Relaxed structures from a DFT study of AlI3 adsorbed on Al/Ir-terminated IrAl(110) precovered with 2.9 CH2CHCH2 per nm²

They can include metastable forms and reference structures, such as a clean host or a free molecule. Learned potentials proposed many of the starting structures, and made any amorphous part.

A slab (Al33C9H15I3Ir32), relaxed in rev-vdW-DF2 with the first 32 atoms held:
92
Lattice="10.4141 0 0 -3.4714 9.8185 0 0 0 25" pbc="T T F"
Ir 0.868 1.227 6
Al 3.471 1.227 6
Ir 6.075 1.227 6
Al 8.678 1.227 6
Al 0 3.682 6
Ir 2.603 3.682 6
Al 5.207 3.682 6
Ir 7.81 3.682 6
Ir -0.868 6.136 6
Al 1.736 6.136 6
Ir 4.339 6.136 6
Al 6.943 6.136 6
Al -1.736 8.591 6
Ir 0.868 8.591 6
Al 3.471 8.591 6
Ir 6.075 8.591 6
Al 0 0 8.126
Ir 2.603 0 8.126
Al 5.207 0 8.126
Ir 7.81 0 8.126
Ir -0.868 2.455 8.126
Al 1.736 2.455 8.126
Ir 4.339 2.455 8.126
Al 6.943 2.455 8.126
Al -1.736 4.909 8.126
Ir 0.868 4.909 8.126
Al 3.471 4.909 8.126
Ir 6.075 4.909 8.126
Ir -2.603 7.364 8.126
Al 0 7.364 8.126
Ir 2.603 7.364 8.126
Al 5.207 7.364 8.126
Ir 0.871 1.226 10.227
Ir 6.08 1.213 10.214
Ir 2.591 3.676 10.205
Ir 7.808 3.701 10.227
Ir -0.869 6.127 10.244
Ir 4.349 6.149 10.221
Ir 0.868 8.59 10.226
Ir 6.059 8.597 10.234
Al 3.457 1.206 10.276
Al 8.683 1.237 10.271
Al 0.003 3.706 10.298
Al 5.208 3.685 10.262
Al 1.73 6.138 10.276
Al 6.936 6.124 10.307
Al -1.741 8.587 10.283
Al 3.482 8.605 10.293
Ir 4.304 2.465 12.329
Al 6.951 2.477 12.315
Al 3.465 4.913 12.293
Ir 2.57 0 12.392
Al 5.201 0.006 12.382
Ir 7.813 0.075 12.438
Al 1.725 2.472 12.404
Ir 9.529 2.481 12.361
Ir 7.777 7.342 12.411
Al -0.06 7.371 12.373
Ir 2.604 7.364 12.368
Al 5.192 7.375 12.448
Al 6.949 9.775 12.374
Ir 6.023 4.838 12.45
Ir 0.899 4.969 12.45
Al -1.736 4.916 12.562
C 8.963 0.614 14.423
C 4.762 2.583 14.437
C 9.533 1.968 14.462
C 5.773 3.665 14.486
C 5.366 5.029 14.526
C 1.232 6.09 14.507
C 2.295 7.108 14.495
C 7.576 0.324 14.594
C 1.444 4.682 14.561
H 4.302 5.208 14.72
H 6.18 9.616 14.676
H 2.456 4.332 14.794
H 0.247 6.434 14.84
H 6.952 1.149 14.948
H 5.121 1.641 14.868
H 0.124 1.964 14.905
H 6.769 3.444 14.894
Al -2.562 7.374 14.863
H 1.947 8.046 14.947
H 8.902 2.689 14.998
H 3.843 2.861 14.973
H 0.665 4.088 15.041
H 3.215 6.788 15.002
H 3.85 9.183 15.044
H 5.984 5.719 15.1
I -0.818 9.541 15.164
I -1.718 5.258 16.198
I 6.143 8.003 16.77

A slab (Al33C9H15I3Ir32), relaxed in rev-vdW-DF2 with the first 32 atoms held:
92
Lattice="10.4141 0 0 -3.4714 9.8185 0 0 0 25" pbc="T T F"
Ir 0.868 1.227 6
Al 3.471 1.227 6
Ir 6.075 1.227 6
Al 8.678 1.227 6
Al 0 3.682 6
Ir 2.603 3.682 6
Al 5.207 3.682 6
Ir 7.81 3.682 6
Ir -0.868 6.136 6
Al 1.736 6.136 6
Ir 4.339 6.136 6
Al 6.943 6.136 6
Al -1.736 8.591 6
Ir 0.868 8.591 6
Al 3.471 8.591 6
Ir 6.075 8.591 6
Al 0 0 8.126
Ir 2.603 0 8.126
Al 5.207 0 8.126
Ir 7.81 0 8.126
Ir -0.868 2.455 8.126
Al 1.736 2.455 8.126
Ir 4.339 2.455 8.126
Al 6.943 2.455 8.126
Al -1.736 4.909 8.126
Ir 0.868 4.909 8.126
Al 3.471 4.909 8.126
Ir 6.075 4.909 8.126
Ir -2.603 7.364 8.126
Al 0 7.364 8.126
Ir 2.603 7.364 8.126
Al 5.207 7.364 8.126
Ir 0.851 1.235 10.194
Ir 2.618 3.68 10.241
Ir 7.82 3.669 10.19
Ir -0.874 6.149 10.245
Ir 4.341 6.134 10.217
Ir 0.865 8.592 10.222
Ir 6.077 8.592 10.25
Al 3.472 1.225 10.268
Ir 6.075 1.218 10.255
Al 8.667 1.214 10.266
Al 0.007 3.695 10.265
Al 5.207 3.686 10.29
Al 1.735 6.136 10.29
Al 6.945 6.137 10.269
Al -1.724 8.591 10.295
Al 3.474 8.587 10.303
Ir 9.506 2.427 12.338
Al 1.679 2.458 12.338
Al 6.906 2.505 12.345
Al -1.708 4.855 12.344
Ir 6.099 4.977 12.349
Al -3.401 9.786 12.331
Ir 2.667 0.057 12.356
Ir 4.316 2.429 12.423
Ir 0.869 4.891 12.376
Ir 2.582 7.326 12.413
Ir 7.801 7.321 12.437
Al 5.141 7.35 12.425
Al 1.758 9.751 12.446
Ir 7.832 0.022 12.473
Al 3.534 4.935 12.453
Al 0.008 7.433 12.456
C 8.997 0.608 14.447
C 2.433 0.945 14.356
C 9.333 2.038 14.448
C 3.313 2.159 14.427
C 6.93 5.045 14.373
C 7.83 6.237 14.439
C 4.729 2.026 14.539
C 7.313 7.562 14.56
C 7.678 0.13 14.666
H 1.416 1.187 14.696
H 7.456 4.146 14.726
H 6.354 9.739 14.666
H 5.094 1.028 14.799
H 2.87 3.077 14.83
H -1.57 6.077 14.822
Al 2.342 7.051 14.843
H 6.255 7.652 14.833
H 8.544 2.635 14.929
H 2.815 0.132 14.991
H -0.134 2.242 14.96
H 5.278 2.84 15.021
H 6.03 5.181 14.989
H -2.45 8.3 15.038
H 6.963 0.852 15.062
I 0.801 4.837 15.127
H 4.106 8.954 15.106
I 4.199 6.301 16.515
I 0.959 8.521 16.491

A slab (Al33C9H15I3Ir32), relaxed in rev-vdW-DF2 with the first 32 atoms held:
92
Lattice="10.4141 0 0 -3.4714 9.8185 0 0 0 25" pbc="T T F"
Ir 0.868 1.227 6
Al 3.471 1.227 6
Ir 6.075 1.227 6
Al 8.678 1.227 6
Al 0 3.682 6
Ir 2.603 3.682 6
Al 5.207 3.682 6
Ir 7.81 3.682 6
Ir -0.868 6.136 6
Al 1.736 6.136 6
Ir 4.339 6.136 6
Al 6.943 6.136 6
Al -1.736 8.591 6
Ir 0.868 8.591 6
Al 3.471 8.591 6
Ir 6.075 8.591 6
Al 0 0 8.126
Ir 2.603 0 8.126
Al 5.207 0 8.126
Ir 7.81 0 8.126
Ir -0.868 2.455 8.126
Al 1.736 2.455 8.126
Ir 4.339 2.455 8.126
Al 6.943 2.455 8.126
Al -1.736 4.909 8.126
Ir 0.868 4.909 8.126
Al 3.471 4.909 8.126
Ir 6.075 4.909 8.126
Ir -2.603 7.364 8.126
Al 0 7.364 8.126
Ir 2.603 7.364 8.126
Al 5.207 7.364 8.126
Ir 0.856 1.219 10.245
Ir 6.069 1.234 10.191
Ir 2.618 3.672 10.191
Ir -0.866 6.136 10.224
Ir 0.866 8.574 10.242
Ir 6.073 8.596 10.224
Al 3.469 1.22 10.27
Al 8.677 1.224 10.284
Al -0.001 3.671 10.267
Al 5.218 3.701 10.266
Ir 7.813 3.69 10.252
Al 1.734 6.13 10.284
Ir 4.346 6.149 10.252
Al 6.95 6.143 10.306
Al -1.737 8.589 10.3
Al 3.462 8.585 10.264
Al 5.18 0.059 12.332
Al 6.99 2.408 12.345
Al 1.811 2.452 12.348
Ir 4.378 2.526 12.345
Ir 0.815 4.841 12.35
Ir 4.283 9.751 12.346
Ir 2.622 0.021 12.381
Ir -0.858 2.449 12.446
Al 3.4 4.911 12.354
Al 8.647 4.967 12.429
Al 0.001 7.302 12.45
Ir -2.569 7.406 12.444
Ir 2.606 7.354 12.446
Al 5.273 7.359 12.414
Ir 6.053 4.875 12.471
Al 6.884 9.793 12.457
C 4.897 2.752 14.443
C 0.819 4.149 14.412
C 3.554 9.535 14.382
C -0.485 3.464 14.489
C 5.906 3.849 14.501
C 3.421 8.071 14.484
C -0.624 2.06 14.611
C 5.461 5.2 14.566
C 2.176 7.408 14.617
H 6.067 0.197 14.653
H 1.639 3.472 14.719
H -1.322 4.098 14.807
H 4.391 5.348 14.772
H 4.328 7.55 14.809
H 0.257 1.483 14.907
H 5.274 1.833 14.905
H 6.89 3.617 14.93
Al -2.369 7.761 14.881
H 1.306 8 14.919
H 7.81 0.105 15.041
H 8.857 1.67 15.016
H 3.978 3.04 14.978
H 0.839 5.044 15.044
H 2.179 6.396 15.022
I 2.743 0.127 15.131
H 6.089 5.93 15.082
I -1.187 6.215 16.608
I 6.261 8.635 16.586

A slab (Al33C9H15I3Ir32), relaxed in rev-vdW-DF2 with the first 32 atoms held:
92
Lattice="10.4141 0 0 -3.4714 9.8185 0 0 0 25" pbc="T T F"
Ir 0.868 1.227 6
Al 3.471 1.227 6
Ir 6.075 1.227 6
Al 8.678 1.227 6
Al 0 3.682 6
Ir 2.603 3.682 6
Al 5.207 3.682 6
Ir 7.81 3.682 6
Ir -0.868 6.136 6
Al 1.736 6.136 6
Ir 4.339 6.136 6
Al 6.943 6.136 6
Al -1.736 8.591 6
Ir 0.868 8.591 6
Al 3.471 8.591 6
Ir 6.075 8.591 6
Al 0 0 8.126
Ir 2.603 0 8.126
Al 5.207 0 8.126
Ir 7.81 0 8.126
Ir -0.868 2.455 8.126
Al 1.736 2.455 8.126
Ir 4.339 2.455 8.126
Al 6.943 2.455 8.126
Al -1.736 4.909 8.126
Ir 0.868 4.909 8.126
Al 3.471 4.909 8.126
Ir 6.075 4.909 8.126
Ir -2.603 7.364 8.126
Al 0 7.364 8.126
Ir 2.603 7.364 8.126
Al 5.207 7.364 8.126
Ir 0.856 1.227 10.245
Ir 6.066 1.238 10.191
Ir 2.62 3.674 10.193
Ir -0.865 6.135 10.222
Ir 4.343 6.142 10.243
Ir 0.872 8.573 10.243
Ir 6.072 8.596 10.221
Al 3.469 1.216 10.266
Al 8.68 1.225 10.294
Al -0.003 3.678 10.267
Al 5.22 3.696 10.265
Ir 7.809 3.69 10.261
Al 1.728 6.129 10.285
Al 6.945 6.142 10.305
Al -1.735 8.592 10.293
Al 3.464 8.589 10.267
Al 5.187 0.062 12.346
Al 1.796 2.446 12.342
Ir 4.385 2.5 12.34
Al 3.409 4.938 12.325
Ir 2.612 0.025 12.375
Al 6.979 2.401 12.362
Ir -0.841 2.473 12.43
Ir 0.807 4.842 12.352
Al -1.752 4.976 12.447
Al -0.002 7.298 12.444
Ir -2.574 7.411 12.423
Ir 2.594 7.363 12.446
Al 5.27 7.362 12.405
Ir 4.293 9.748 12.352
Ir 6.068 4.892 12.482
Al 6.881 9.793 12.465
C 0.169 2.749 14.436
C 1.016 3.984 14.367
C 4.891 4.368 14.45
C 3.588 9.524 14.402
C 4.553 2.933 14.45
C 9.163 2.865 14.544
C 3.457 8.055 14.494
C 2.218 7.378 14.627
H 6.11 0.198 14.687
H 2.036 3.779 14.725
C 6.211 4.836 14.678
H 4.065 5.069 14.66
H 0.628 1.837 14.838
H 8.789 3.86 14.805
H 4.373 7.528 14.795
Al -2.298 7.733 14.849
H 5.347 2.337 14.926
H 1.348 7.962 14.939
H 7.866 0.093 15.036
H 8.62 2.048 15.026
H 3.609 2.728 14.968
H 0.592 4.788 14.988
H 2.216 6.359 15.016
I 2.853 0.044 15.118
H 6.922 4.116 15.086
H 6.324 5.838 15.097
I -1.105 6.151 16.54
I 6.366 8.727 16.513

A slab (Al33C9H15I3Ir32), relaxed in rev-vdW-DF2 with the first 32 atoms held:
92
Lattice="10.4141 0 0 -3.4714 9.8185 0 0 0 25" pbc="T T F"
Ir 0.868 1.227 6
Al 3.471 1.227 6
Ir 6.075 1.227 6
Al 8.678 1.227 6
Al 0 3.682 6
Ir 2.603 3.682 6
Al 5.207 3.682 6
Ir 7.81 3.682 6
Ir -0.868 6.136 6
Al 1.736 6.136 6
Ir 4.339 6.136 6
Al 6.943 6.136 6
Al -1.736 8.591 6
Ir 0.868 8.591 6
Al 3.471 8.591 6
Ir 6.075 8.591 6
Al 0 0 8.126
Ir 2.603 0 8.126
Al 5.207 0 8.126
Ir 7.81 0 8.126
Ir -0.868 2.455 8.126
Al 1.736 2.455 8.126
Ir 4.339 2.455 8.126
Al 6.943 2.455 8.126
Al -1.736 4.909 8.126
Ir 0.868 4.909 8.126
Al 3.471 4.909 8.126
Ir 6.075 4.909 8.126
Ir -2.603 7.364 8.126
Al 0 7.364 8.126
Ir 2.603 7.364 8.126
Al 5.207 7.364 8.126
Ir 0.877 1.22 10.219
Ir 6.061 1.225 10.233
Ir 2.595 3.676 10.233
Al 5.193 3.698 10.242
Ir 7.822 3.677 10.173
Ir -0.884 6.136 10.218
Ir 4.335 6.157 10.221
Ir 0.877 8.594 10.221
Al 3.463 1.214 10.278
Al 8.679 1.218 10.268
Al 0.004 3.694 10.263
Al 1.734 6.139 10.274
Al 6.912 6.151 10.31
Al -1.741 8.581 10.296
Al 3.505 8.594 10.32
Ir 6.073 8.596 10.252
Al 6.939 2.501 12.302
Ir 9.493 2.499 12.325
Ir 5.976 4.859 12.329
Al -0.038 7.381 12.333
Ir 2.561 0.038 12.375
Al 5.21 0.021 12.403
Ir 7.835 0.083 12.449
Al 1.687 2.451 12.384
Ir 4.327 2.502 12.365
Ir 0.836 4.912 12.361
Al 8.618 4.894 12.37
Al 3.438 4.989 12.372
Ir 7.767 7.316 12.429
Ir 2.569 7.392 12.393
Al 6.954 9.776 12.358
Al 5.061 7.268 13.042
C 6.128 3.926 14.34
C 8.966 0.683 14.444
C 9.566 2.031 14.428
C 5.096 2.835 14.406
C 3.715 3.192 14.362
H 3.478 4.255 14.53
C -2.227 6.607 14.488
C 7.567 0.467 14.588
H 7.117 3.536 14.643
C 7.184 7.606 14.623
H 7.917 5.578 14.747
Al 1.986 7.383 14.73
H 0.167 2.024 14.848
H -1.23 6.874 14.832
H 6.156 9.693 14.756
H 6.987 1.339 14.891
H 2.997 2.541 14.873
C 5.755 7.36 14.944
H -2.818 8.581 14.91
H 5.32 1.92 14.96
H 8.963 2.765 14.984
H 5.891 4.733 15.046
I -0.113 9.443 15.01
I 0.784 4.993 15.132
H 3.778 9.376 15.094
H 5.594 6.404 15.46
H 5.34 8.137 15.594
I 2.755 7.721 17.161

A slab (Al33C9H15I3Ir32), relaxed in rev-vdW-DF2 with the first 32 atoms held:
92
Lattice="10.4141 0 0 -3.4714 9.8185 0 0 0 25" pbc="T T F"
Ir 0.868 1.227 6
Al 3.471 1.227 6
Ir 6.075 1.227 6
Al 8.678 1.227 6
Al 0 3.682 6
Ir 2.603 3.682 6
Al 5.207 3.682 6
Ir 7.81 3.682 6
Ir -0.868 6.136 6
Al 1.736 6.136 6
Ir 4.339 6.136 6
Al 6.943 6.136 6
Al -1.736 8.591 6
Ir 0.868 8.591 6
Al 3.471 8.591 6
Ir 6.075 8.591 6
Al 0 0 8.126
Ir 2.603 0 8.126
Al 5.207 0 8.126
Ir 7.81 0 8.126
Ir -0.868 2.455 8.126
Al 1.736 2.455 8.126
Ir 4.339 2.455 8.126
Al 6.943 2.455 8.126
Al -1.736 4.909 8.126
Ir 0.868 4.909 8.126
Al 3.471 4.909 8.126
Ir 6.075 4.909 8.126
Ir -2.603 7.364 8.126
Al 0 7.364 8.126
Ir 2.603 7.364 8.126
Al 5.207 7.364 8.126
Ir 0.857 1.232 10.223
Ir 6.062 1.227 10.226
Ir 2.649 3.658 10.224
Ir 7.819 3.678 10.219
Al 1.739 6.138 10.241
Ir 4.364 6.112 10.202
Ir -0.903 6.171 10.23
Ir 0.834 8.609 10.207
Ir 6.084 8.579 10.234
Al 3.475 1.231 10.29
Al 8.68 1.231 10.29
Al 0.015 3.692 10.284
Al 5.21 3.674 10.309
Al 6.947 6.14 10.289
Al -1.743 8.588 10.31
Al 3.456 8.572 10.281
Ir 0.902 4.954 12.266
Ir 2.587 7.309 12.275
Ir 2.637 0.049 12.398
Ir 7.846 0.046 12.391
Al 1.701 2.513 12.375
Al 6.904 2.486 12.366
Al -1.666 4.86 12.361
Ir 6.145 4.935 12.386
Al 5.117 7.394 12.372
Al 1.809 9.743 12.396
Al -3.4 9.796 12.379
Ir 4.333 2.412 12.488
Ir 9.551 2.409 12.468
Al 3.484 4.911 12.482
Ir 7.755 7.327 12.498
Al 0.034 7.381 12.467
C 2.975 0.438 14.507
C 8.15 0.469 14.501
C 4.137 1.361 14.526
C 9.326 1.38 14.516
C 6.133 5.543 14.475
C 6.812 6.868 14.505
C 3.992 2.774 14.64
C 9.197 2.796 14.617
C -2.171 6.963 14.658
H -0.137 0.934 14.839
H 5.095 0.92 14.835
H -1.548 6.065 14.761
H 7.268 0.962 14.942
H 3.004 3.164 14.916
H 8.211 3.189 14.889
H 5.126 5.607 14.909
H 6.23 7.717 14.886
H -1.689 7.929 14.861
H 2.094 0.903 14.977
H -0.387 3.374 15.031
H 6.708 4.791 15.034
H -0.257 9.326 15.039
H 4.821 3.348 15.055
H 4.861 9.358 15.056
I 0.743 7.118 16.855
Al -1.774 7.058 16.985
I -2.975 9.177 17.617
I 7.69 4.92 17.89
